r2SCAN+rVV10 run on orthorhombic Ag2BaSiS4(010) slab [I222, no. 23] finished: ionization potential = 5.26 eV
r²SCAN run on Ag2HgSiSe4 [I-42m], (001) surface finished: ionization potential = 5.08 eV
r²SCAN run on monoclinic Sr4GeN4(001) slab [P2_1/c, no. 14] finished: ionization potential = 1.92 eV
r²SCAN run on monoclinic PbCd11C12N24(33-1) slab [C2/m, no. 12] finished: ionization potential = 5.05 eV
r2SCAN+U run on monoclinic VMg5O6(131) slab [C2/m, no. 12] finished: ionization potential = 2.40 eV
r2SCAN+rVV10 run on antifluorite dicalcium stannide(111) slab finished: ionization potential = 3.11 eV
r2SCAN+rVV10 run on rhombohedral ordered Ga0.2Al0.8Sb(11-20) slab [R3m, no. 160] finished: ionization potential = 5.01 eV
r2SCAN+rVV10 run on orthorhombic SnCdLi2Se4(210) slab [Pna2_1, no. 33] finished: ionization potential = 5.80 eV
r2SCAN+rVV10 run on zinc-blende CdTe [F-43m], (100) surface finished: ionization potential = 5.50 eV; vs experimental value: CdTe (F-43m): ionisation energy 5.7 eV
r2SCAN+rVV10 run on orthorhombic Ga2SrTe2Se2(011) slab [Cccm, no. 66] finished: ionization potential = 5.94 eV
r²SCAN run on monoclinic Ca5P8(131) slab [C2/m, no. 12] finished: ionization potential = 4.37 eV
r²SCAN run on wurtzite GaAs [P63mc], (10-10) surface finished: ionization potential = 5.09 eV; vs experimental value: GaAs (phase not stated): ionisation energy 5.47 eV (photothreshold)